First-principles data

hydroxylated monoclinic HfO2(-111), with 2.3 terminal OH and 2.3 bridging OH per nm², reaction O-H* + ZrCl4 → O-ZrCl3* + HCl (first ligand exchange), 1.31 nm² cell by r2SCAN+rVV10 → Zr-O bond length of the newly formed bond in the product 2.00 Å